DFT results

r2SCAN+rVV10 run on SnS-structured monolayer GeSe, +2% zigzag strain, transverse lattice parameter fixed, optimized from a polar starting geometry (remark: not checked against measurements) finished: shortest Ge-Se distance (Ge with 5 neighbors) = 2.52 Å, longest Ge-Se distance (Ge with 5 neighbors) = 3.48 Å